DFT results

crystal	case	theory	nearest Cu neighbour distance from the Cr solute [angstrom]	QTAIM charge of the Cr solute [e]	magnetic moment of the Cr solute (Hirshfeld) [μ_B]	Voronoi atomic volume of segregated Cr [Å³]
Cr segregated at the Σ3 (112)[1-10] symmetric tilt grain boundary in fcc Cu	most stable site, one solute atom per 0.63 nm²	DFT (r2SCAN)	2.51	0.78	3.56	13.1